crystal	system	theory	remark	result
polar Pca2₁ Hf0.5Zr0.5O2 containing Sb on 12.5% of cation sites together with compensating O-site vacancies on 3.12% of O sites	stress-free, one quasi-random Hf14Zr14Sb4O62 cell	LDA	not checked against measurements; uncertain, as one strain is very soft	Hill bulk modulus, B_H 192 GPa; arithmetic mean of the Voigt and Reuss shear moduli 90 GPa
diamond cubic elemental silicon	Cd_Si center, in its lowest form at each charge	DD-r2SCAN	-	defect relaxation volume in charge state -2 at E_F = E_VBM 9.5 Å3; relaxation volume for q = -2, E_F at the CBM 14.9 Å3; sensitivity of the defect formation energy to biaxial tensile strain in the (001) plane, charge state -2, electron chemical potential at the VBM -74 meV/%; dE_f/dε (uniaxial stress ∥ [110], tensile ε > 0, q = -2, E_F = E_VBM) -35 meV/%
gas-phase reaction AlH2(EtCp) → AlH2(CH3) + cyclo[C(CH2)CHCHCHCH]	-	r2SCAN-D4//PBE0-D3(BJ)	not checked against measurements	enthalpy of reaction at 298 K 164.5 kJ/mol
C2H4 adsorbed on W(110)	-	r2SCAN+rVV10//rev-vdW-DF2	the same calculation in rev-vdW-DF2 missed its lab check	adsorption energy E_ads (negative = bound) -2.23 eV; formation energy relative to CH4(g) and H2(g) 0.38 eV
F-atom loss on electron ionization of gaseous BF2Br (products: BFBr⁺ + F + 2 e⁻)	-	PBE0-D3(BJ)//ωB97X-D3(BJ)	not checked against measurements	thermochemical threshold at 0 K 14.79 eV
amorphous Si3N4 surface with 4.3 NH2 and 4.3 NH groups per nm²	surface N atom (bonded to 3 Si, and to W of the adsorbate; 1.5 Å below the adsorbate-free surface's top heavy atom) beside intact adsorbed WF6, coverage 0.86 per nm²	r2SCAN ΔSCF on r2SCAN+rVV10 geometries	its lab check passed, but had no case like this; one small patch, and a learned potential made the glass; the surface is metastable, as it has a lower form; partly dissociated, with a bond stretched by over 18%	N 1s core-level binding energy (CLBE, from the surface's pre-adsorption vacuum level, aligned to one measured peak) 402.23 eV; XPS chemical shift of N 1s from the substrate component 1.21 eV; initial-state component of the N 1s binding energy shift with respect to the substrate line 1.62 eV; final-state component of the N 1s CLS (referenced to the substrate line) -0.41 eV
C at the Σ9 (221)[1-10] symmetric tilt grain boundary in fcc Cu	one solute atom per 0.77 nm²	RPBE	only its sign in r2SCAN was checked against measurements	Δ(2γ_int) per solute atom in the Rice-Wang model, solute at its most stable site on either fracture surface (negative = embrittling) 0.15 eV
amorphous In2O3 (a-In2O3)	In atom (with a share of the trapped electrons; neighbours O at 2.09, 2.20 and 2.27 Å; nearest metal In at 3.09 Å; 1.62 Å from the defect) at an O vacancy (charge 0; the missing O was bonded to 4 In; nearest metals In at 1.6 Å, In at 2.1 Å, In at 2.1 Å and In at 2.7 Å)	HSE06 ΔSCF on r2SCAN geometries	not checked against measurements; a learned potential made the glass; it may ionize in a larger cell	XPS chemical shift ΔE_b of the In 3d level relative to its mean in the defect-free film -0.38 eV